HfZrSr2O6 [No. 87] / DFT-PBEsol / volume 13.6 Å3/atom
Co8Nb3Ta [No. 156], (11-20)-layered antiferromagnetic order / DFT-PBEsol / mean density of states in a window of roughly ±0.4 eV centred on E_F 1.455 states/eV per atom / spin polarization near E_F -4.89 % / highest spin magnetic moment among all atomic sites 0.402 μ_B / E − E(FM start) 0.02 meV per Co atom